DFT results

Q: What does HSE06@PBE give for a freestanding sheet of β-InSe (N = 2 layers)?
A: The E_vac − E_VBM is 6.04 eV.

Task: estimate the HSE03 result for In substituting for Si in SiGe3O8 [C2] (1 in 4).
Answer: calculated largest spacing between adjacent energy levels near the Fermi level 4.383 eV, calculated electronic gap between occupied and empty levels 0.315 eV, total magnetic moment per cell 1 μ_B and maximum atom-resolved spin moment 0.322 μ_B

Q: What does GGA-PBE give for oxygen-site nitrogen (N_{O}) in SiO2 [No. 141] (N doping level: 25%)?
A: The total magnetic moment per cell is 1 μ_B.

Q: What does GGA-PBEsol give for a neutral carbon-site vacancy (V_{C}) (next to 2 Ti and 4 Zr) in zirconium titanium carbide (Zr4TiC5) [No. 12] (30-atom supercell) (remark: doubtful)?
A: The mean density of states in a window of roughly ±0.4 eV centred on EF is 0.210 states/eV per atom.

Q: What does HSE give for Cs2PtC2 [P-3m1]?
A: The calculated largest spacing between adjacent energy levels near the Fermi level is 1.953 eV and the calculated electronic gap between occupied and empty levels is 1.953 eV.

Task: estimate the HSEsol result for Zn3S2Se [No. 160].
Answer: calculated energy gap 2.70 eV

Task: estimate the PW91 result for silicon-site gallium (Ga_{Si}) (next to 3 Si and 1 Sn) in SiSn [No. 160] (Ga doping level: 6.25%).
Answer: mean density of states in a window of roughly ±0.4 eV centred on EF 0.092 states/eV per atom

Q: What does GGA-PBE give for a neutral Na-on-Cr antisite in NaCrN2 [I-42d] (32-atom cell)?
A: The average nearest-neighbor outward relaxation at the defect site is 0.456 Å and the greatest distance moved by any host atom is 0.519 Å.

Q: What does GGA-PBE give for Pt2Ni4GeSi5 [No. 6]?
A: The Ni–neighbour distance averaged over the 6 closest atoms is 2.423 Å and the Pt–neighbour distance averaged over the 6 closest atoms is 2.531 Å.

Q: What does revPBE give for the Rh-Pt compound RhPt [No. 123]?
A: The mean density of states in a window of roughly ±0.2 eV centred on EF is 1.745 states/eV per atom.

Q: What does GGA-PBE give for sulfur-site iodine (I_{S}) (site 3 of 4) in a sheet of Mo3S4Se2 (on 1 of 12 sublattice sites) (remark: doubtful)?
A: The electron affinity (EA) is 3.83 eV.

Q: What does GGA-PBE give for the (010) surface of GaAl2PAs2 [Imm2] (12.0 Å film)?
A: The calculated min. direct gap is 1.653 eV.

Q: What does DFT-LDA give for the (110) surface plane of calcium boride (CaB6) [No. 221] (t_film = 14.7 Å)?
A: The work function is 5.33 eV.
Experimentally, CaB6 (Pm-3m) has a work function of 2.86 eV (thermionic emitter).

Q: What does PBE+D3(BJ) give for a neutral tellurium-site vacancy (V_{Te}) in Mo2Se3Te [No. 164] (36-atom supercell)?
A: The average nearest-neighbor outward relaxation at the defect site is -0.057 Å and the greatest distance moved by any host atom is 0.063 Å.

Q: What does WC give for a neutral germanium-site vacancy (V_{Ge}) (site 2 of 2) in barium strontium rhodium germanide (BaSrRh4Ge4) [No. 12] (30-atom supercell)?
A: The mean density of states in a window of roughly ±0.4 eV centred on EF is 0.376 states/eV per atom.

Q: What does RPBE give for the (101) surface plane of strontium nickel arsenide (SrNi2As2) [No. 139] (t_film = 11.4 Å) (remark: doubtful: it includes the strain energy of another functional's geometry)?
A: The surface energy is 0.66 J/m2.

Task: estimate the GGA-PBE result for a neutral Ir vacancy in CuIr2S4 [I41/amd] (28-atom cell).
Answer: average nearest-neighbor outward relaxation at the defect site 0.102 Å and greatest distance moved by any host atom 0.170 Å

Q: What does SCAN give for CrGe2S3 [Immm]?
A: The total magnetic moment per atom is 0.67 μ_B/atom.

Q: What does GGA-PBE give for neutral hydrogen in an interstitial position (H_{i}) in GeSi7 [No. 160] (biaxially strained by +1% in the (0001) plane ({111} in cubic notation), cell of 32 atoms)?
A: The calculated electronic gap between occupied and empty levels is 0.000 eV.

Q: What does GGA-PBE give for the Sr-Hg compound Sr3Hg2 [No. 127] (remark: doubtful)?
A: The mean density of states in a window of roughly ±0.2 eV centred on EF is 0.930 states/eV per atom.

Task: estimate the MACE-MPA-0 (machine-learned potential) result for lanthanum yttrium oxide (LaYO3) [No. 156].
Answer: formation energy from the elements -3.60 eV atom⁻¹

Task: estimate the GGA-PBE result for titanium-site manganese (Mn_{Ti}) in beta-TiCl3 (on 1 of 6 sublattice sites).
Answer: mean density of states in a window of roughly ±0.4 eV centred on EF 0.297 states/eV per atom, spin polarization near the Fermi level 6.47 %, total magnetic moment per cell 4.987 μ_B and maximum atom-resolved spin moment 4.623 μ_B

Q: What does GGA-PBEsol give for the (010) Ti2CN surface [No. 12] (t_film = 6.0 Å)?
A: The surface energy is 3.49 J/m2.

Q: What does PET-OMat-S (machine-learned potential) give for BeGePAs [No. 160]?
A: The atomic volume is 18.9 Å^3/atom.